| Formula | Symmetry | Method | rms vibrational amplitude of germanium along a single axis at 298 K with the HSE06 hybrid functional [Å] | Average vibrational frequency of Ge (HSE06) [1/cm] |
|---|---|---|---|---|
| zinc-blende GeSi | - | harmonic phonons in HSE06 (as a correction to r2SCAN's) | 0.0773 | 193 |
| wurtz-stannite Li₂CdGeO₄ | - | harmonic phonons in HSE06 (as a correction to r2SCAN's) | 0.0739 | 298 |
| antifluorite Mg2Ge | Fm-3m | harmonic phonons in HSE06 (as a correction to r2SCAN's) | 0.0845 | 150 |